Calculated properties

Within r²SCAN, quasi-harmonic to first order, hexagonal Ga$_3$Nb$_2$Hf$_3$ in P6$_3$/mcm, no. 193 is found to have a c-axis CTE at 300 K (r2SCAN) of 6.2 ppm/K.